Computed values

Calculations on monoclinic MoCrP4 (Cm) with PET-OMat-S (machine-learned potential) yield a B0 of 158 GPa.
With PET-OMAD-S (machine-learned potential), we obtain for tetragonal Sc2N (I4_1/amd) a B0 of 109 GPa.
Calculations on Hg3S2Se (Cc) with PBEsol yield a B0 of 57 GPa.
Calculations on hexagonal Zr3Ti3GeSi2 (P-62m) with PET-MAD-S 1.6 (machine-learned potential) yield a B0 of 115 GPa.
With PBEsol, we obtain for tetragonal NbRu2RhAl2 (P4mm) a B0 of 221 GPa.
With MACE-MPA-0 (machine-learned potential), we obtain for La2PtAl (R3m) a B0 of 51 GPa.
Calculations on SnTe2 (P42/nmc) with rVV10 (remark: doubtful: it relaxed to a cell whose proportions differ from the given one's by over 8%) yield a B0 of 29 GPa.
With PET-MAD-S 1.6 (machine-learned potential), we obtain for tetragonal CdSn3Se4 (P4/mmm) a B0 of 53 GPa.